First-principles data

Crystal & Symmetry & Case & Theory & Remark & Result \\
\hline
trigonal CsLiHgF$_{6}$ & P-31c & - & vdW-DF3-opt2 & - & calculated energy gap 0.00 eV \\
rhombohedral ScIn$_{3}$S$_{6}$ & R32 & R32 atomic arrangement with 38% mixed pairs & TM & doubtful: it includes the strain energy of another functional's geometry & E − E(R3 ordering) -0.364 meV/atom \\
Al2SSe2 & I41md & at 2 GPa & AM05 & - & harmonic mean of the directional hole effective masses 0.473 m_0 \\
rhombohedral LiH$_{3}$N$_{3}$C$_{3}$Se$_{3}$Cl & R3m & at 4 GPa & rev-vdW-DF2 & - & calculated energy gap 0.59 eV \\
monoclinic C$_{4}$H$_{7}$BrINS$_{2}$ & Cc & uniaxial [100] strain of -4.5% & M08-HX & - & calculated min. direct gap 5.977 eV \\
tetragonal CaCuOSe & P4/nmm & - & DFT-r2SCAN & - & volume 20.0 Å3/atom \\
tetragonal iron digermanide & I4/mcm & - & DFT-PBEsol & - & net spin moment 0.35 Bohr magnetons per atom \\
tetragonal UCu$_{2}$Si$_{2}$ & P4/nmm & - & DFT-PBEsol & - & heat of formation -0.25 eV atom⁻¹ \\